We ran rVV10 on WVSe2Te2 in P3m1 and found that its magnetic moment is 0.15 μ_B/atom.
When Fe₇Pd in Im3̄m is calculated with HSE, the magnetic moment is 2.60 μ_B/atom.
When Cu₂MnZrTe₄ in Fmm2 is calculated with PBEsol+U, the magnetic moment is 0.00 μ_B/atom.
We ran MS1 on ZrFe₄Pd in F4̄3m and found that its magnetic moment is 1.56 μ_B/atom.
When Ir₃Ni in R3̄m is calculated with MVS, the magnetic moment is 0.27 μ_B/atom.
When LiSrCuF₆ in P312 (+0.75% uniaxial strain along [1-100]) is calculated with r²SCAN, the magnetic moment is 0.22 μ_B/atom.
We ran r²SCAN on TiCo₄Ga in F4̄3m (remark: doubtful) and found that its magnetic moment is 0.99 μ_B/atom.
We ran PBEsol+SOC on Sc2RuFe in P4/mmm and found that its magnetic moment is 0.30 μ_B/atom.